| formula | space group | case | theory | remark | result |
|---|---|---|---|---|---|
| otherwise hydrogen-passivated Si0.25Ge0.75(001)-2×1 surface | - | band of the symmetric stretch of H bonded to B and Si (mixed with the antisymmetric stretch of H bonded to B and Si; one mode per cell) at the reacting site after the step B2H6(g) → BH3* + BH3(g) (at the two atoms of one dimer (bare Si and bare Si)), A_cell = 2.5 nm² | rev-vdW-DF2 | the product may have lower forms | band position (harmonic approximation) 1631 cm-1 |
| tetragonal tungsten silicide (WSi2) | I4/mmm, tetragonal | diffusion of interstitial Nb | r2SCAN | not checked against measurements; may not be converged with the cell's size | transition-state solution energy of Nb, highest saddle, vs. elemental bulk Nb 9.76 eV |
| an O vacancy with added F near the interface of Al2O3 on As-terminated GaAs(001) | - | 1.8 Å into the amorphous Al2O3 from interface 1, the upper As-terminated (001) face of GaAs against Al2O3 | HSE06 | one site in one model | total spin magnetisation in charge state +1 0.00 Bohr magnetons; shortest bond length of the F atom, to Al, charge state +1 1.746 angstrom; IAO charge on the fluorine atom (q = +1) -0.48 e |
| amorphous indium gallium zinc oxide with an atomic ratio of In:Ga:Zn = 5:1:6 | - | In atom (neighbours O at 2.10, 2.15, 2.27, 2.29 and 2.38 Å; H at 2.02 Å; nearest metal In at 3.31 Å; 2.02 Å from the defect) at an O vacancy holding one H (charge 0; as H on metal; the missing O was bonded to 2 In and 2 Zn; nearest metals In at 1.6 Å, In at 2.1 Å, Zn at 2.3 Å, Zn at 3.1 Å and Zn at 3.5 Å) | HSE06 on r2SCAN geometries | a learned potential made the glass; it may ionize in a larger cell; this form is never the stable one in HSE06 | atomic s spin population ρs in the PAW sphere 0.002 electrons; atomic p spin population (PAW sphere) 0.003 electrons; d contribution to the atomic spin moment inside the PAW sphere 0.002 electrons |
| an O vacancy holding one H in amorphous In-Sn-Zn oxide (In:Sn:Zn = 4:1:1) | - | - | r2SCAN | a learned potential made the glass; not checked against measurements | σ(ΔE) over sites per H for vacancy filling from H2(g), q_empty = 0, q_filled = +1, EF = E_CBM 0.27 eV; σ(ΔE) over sites per H for vacancy filling from H2(g), q_empty = +2, q_filled = +1, EF = E_CBM 0.46 eV |
| amorphous In-Ga oxide (In:Ga = 2:1) | - | O atom (bonded to 2 In and 2 Ga; 3.61 Å from the defect) at an O vacancy (charge 0; the missing O was bonded to 2 In and 2 Ga; nearest metals In at 1.8 Å, Ga at 1.8 Å, In at 2.1 Å, Ga at 2.3 Å and Ga at 3.7 Å) | r2SCAN | such values missed their lab check; a learned potential made the glass; the sign means little, as η is near 1 | ¹⁷O quadrupole coupling constant (C_Q) 3.81 MHz; electric field gradient asymmetry parameter 0.98 |
| cubic ordered In0.25Al0.75P | P-43m, cubic | point defect W(i), ordered alloy | r2SCAN | the spin is unsure; a lower state may be missing | local magnetic moment on the W atom in charge state +1, within its PAW sphere 0.68 Bohr magnetons |
| diffusion of the interstitial B along the coincidence interface of tetragonal MoSi2(110) with Ti-terminated TiN(111) | - | 4:9 surface unit cells, twist angle 0.1°, in-plane strain in TiN of 0.9% and 0.6% | r2SCAN | this method missed its lab check; an idealized interface | migration activation energy Ea,m parallel to [-111] 2.53 eV; Em in the plane, perpendicular to [-111] 2.53 eV; lowest activation energy for migration along the boundary minus that in the bulk 0.38 eV; migration barrier in the easiest direction minus the bulk's, plus the segregation energy -1.15 eV |
| amorphous indium gallium zinc oxide with an atomic ratio of In:Ga:Zn = 2:1:2 | - | Ga atom (bonded to 4 O; 2.88 Å from the defect) at an O vacancy holding two H (charge +2; as one H on metal and a hydroxyl; the missing O was bonded to 2 In and 1 Zn; nearest metals In at 1.8 Å, Zn at 2.5 Å, Zn at 2.7 Å, In at 2.8 Å and Zn at 3.2 Å) | r2SCAN | such values missed their lab check; a learned potential made the glass; the structure isn't a minimum in HSE06; includes a lasting rearrangement of the glass | ⁷¹Ga quadrupole coupling C_Q (eQV_zz/h) -9.1 MHz; electric field gradient asymmetry parameter 0.78 |
| bare 2×2 adatom–rest-atom reconstructed (111) face of Si | - | surface Si atom (bonded to 4 Si; 1.1 Å below the adsorbate-free surface's top heavy atom; one of 2 alike) beside reacted AlMe2Cl (split into CH3AlCl (on Si) and CH3 (on Si)), at a coverage of 0.65/nm² | r2SCAN+rVV10 | the real surface's full reconstruction is left out; other products may be lower | shortest Si–Si bond length 2.34 angstrom; max. Si-Si bond distance 2.44 angstrom |
| amorphous Ga-Zn mixed oxide with a molar Ga-to-Zn ratio of 1:1 | - | Zn atom (bonded to 5 O; to 4 O without the defect; 2.55 Å from the defect) at an O vacancy (charge +2; the missing O was bonded to 4 Zn; nearest metals Zn at 1.8 Å, Zn at 2.1 Å, Zn at 2.4 Å, Zn at 2.5 Å and Ga at 3.0 Å) | r2SCAN | such values missed their lab check; a learned potential made the glass; the sign means little, as η is near 1 | zinc-67 quadrupolar coupling C_Q 17.5 MHz; electric field gradient asymmetry parameter 0.91 |
| the reaction cyclo[CH(SiH)CHCHCHCH]* → cyclo[CH(Si)CHCHCHCH]* + H* on Si-terminated Mo5Si3(110) | - | - | r2SCAN+rVV10//rev-vdW-DF2 | not checked against measurements | ΔE_rxn (species adsorbed separately) -0.21 eV |
| the gas-phase ion-pair formation e⁻ + Nb(tBu)F4 → Nb(tBu)F3⁺ + F⁻ + e⁻ | - | - | PBE0-D3(BJ)//ωB97X-D3(BJ) | not checked against measurements | thermochemical onset at 0 K 8.89 eV |
| quartz (SiO2) | P3221, trigonal | (Na(i) + Ga(Si)) complex, charge 0, atom: O with 1 Si at 1.59 Å, 1 Ga at 1.85 Å and 1 Na at 2.16 Å, 1.8 Å from the defect | r2SCAN ΔSCF | such values missed their lab check | EB(O 1s) − EB(O 1s, perfect crystal) -1.06 eV; O 1s initial-state CLS vs. defect-free bulk -0.71 eV; final-state term of the O 1s CLS (referenced to the defect-free bulk) -0.35 eV |
| fourth intermediate in the aqueous cleavage of the Si-N bond of SiF3-NHSiH3 (a cluster model of silicon nitride) by acid hydrolysis with H3O⁺ | - | 2 further explicit waters, etchant at 1 mol/L, associative path; at this point: adduct | B3LYP-D4/C-PCM | - | Si-N bond distance (bond to the leaving group) 1.944 angstrom; internuclear separation R(Si–O) of the new bond 1.668 angstrom; entering group–reaction centre–leaving group bond angle 88 degrees |
| near-interface Ga vacancy, Al2O3 on (110) In0.5Ga0.5As | - | 5.0 Å into the In0.5Ga0.5As from interface 1, the upper (110) face of In0.5Ga0.5As against Al2O3, at a site bonded to 4 As, Fermi level at the VBM of In0.5Ga0.5As, against α-Ga | HSE06 | one site in one model; the defect moves or rebonds away from this site; not converged with the cell's size; a hybrid's energy for a metal is a doubtful reference; not checked against measurements | E_f (q = 0) 2.98 eV |
| Ga-As bond breaking by H2O in the water-solvated Ga(OH)2(H2O)-AsH2 cluster model of GaAs | - | without additional explicit water molecules, etchant 1 mol L⁻¹, hydrolysis route | ωB97M-V/SMD//B3LYP-D4 | this method missed its lab check; includes the metal's uptake of water; the metal may hold too few waters | electronic energy ΔE of the second TS (rupture of the Ga–As bond) measured from the separated reactants 4.2 kJ/mol |
| reaction Ni(CH2CHCH2)(Cp)* → Ni(cyclo[CCHCHCHCH])(CH2CHCH2)* + H* on Ni-terminated δ-Ni2Si(100) (axes b < a < c) precovered with 1.9 CH2CHCH2 per nm² | - | lateral cell area: 1.05 nm² | optB88-vdW//rev-vdW-DF2 | the same calculation in rev-vdW-DF2 missed its lab check on clean surfaces' barriers; the barrier may be too high, as the path starts above the reactants' lowest state; it binds differently on the clean surface | transition-state energy relative to that on the clean surface, both referenced to the gas phase 0.89 eV |
| RhSi | Pnma | Re migration by the vacancy mechanism, on Rh's site, paired with a vacancy of Rh, axes b < a < c, rich limits set by the pure elements or spontaneous vacancies, ignoring other compounds | RPBE on r2SCAN geometries | the same calculation in r2SCAN missed its lab check; diffusion in real samples may be far faster | activation energy of diffusion with equilibrium vacancies, Rh-rich 5.27 eV; activation energy of diffusion with equilibrium vacancies, Si-rich 3.69 eV |
| indium gallium zinc oxide (InGaZnO4) | - | knocked-on oxygen atom, layered, Ga/Zn-ordered structure, axes b < a < c, bonded to 3 In and 1 Zn, 182-atom cell at 0 K, kicked along [-0.12 -1 0.98], 48° from pointing at a bonded neighbour, on a line that passes 0.6 Å from the Ga atom 4.5 Å ahead | r2SCAN molecular dynamics | not checked against measurements | stored energy E_stored of the relaxed displacement damage from a primary knock-on atom of 15.7 eV 6.02 eV; stored energy E_stored of the relaxed displacement damage from a primary knock-on atom of 17.2 eV 5.99 eV |
| Ge(111), with one H on each top Ge atom | - | etch step (*Ge)GeF3 → *GeF + GeF2(g) (GeF2 leaving), 1.25 nm² cell | r2SCAN+rVV10 | - | ZPE correction to Ea -0.03 eV; zero-point vibrational energy correction to the reaction energy, products at infinite separation -0.05 eV |
| Cu_Al substitutional defect at the Σ7 (321)[-111] symmetric tilt GB in NiAl (CsCl type) | - | areal solute density 1/0.92 nm⁻² | RPBE | not checked against measurements | Rice-Wang strengthening energy per solute atom (positive = strengthening, negative = embrittling), solute in its most stable site on either fracture surface 0.22 eV |
| cubic SrTiO3 | Pm-3m | Pb on Ti's site | DD-RSH-CAM | this charge state isn't settled | nearest-neighbour Pb–O distance, charge state +2 2.00 angstrom; off-centre displacement of the Pb atom at charge +2 0.22 angstrom; nearest-neighbour Pb–O distance, charge state +1 2.07 angstrom; off-centre displacement of the Pb atom at charge +1 0.03 angstrom; nearest-neighbour Pb–O distance, charge state 0 2.07 angstrom; off-centre displacement of the Pb atom at charge 0 0.00 angstrom |
| reaction Pt(CH3)2(cod)* + O* → Pt(cyclo[CH2CH2CHCHCH2CHCHCH])(CH3)2* + OH* on Pt(111) | - | cod: 1,5-cyclooctadiene | harmonic transition-state theory on rev-vdW-DF2 | this method missed its lab check on barriers | log₁₀(k1/s⁻¹), forward step, per site with θ = 1 for each adsorbed reactant, T = 200 °C 3.9; log₁₀(k1/s⁻¹), forward step, per site with θ = 1 for each adsorbed reactant, T = 300 °C 5.6; log₁₀(k1/s⁻¹), forward step, per site with θ = 1 for each adsorbed reactant, T = 400 °C 6.8 |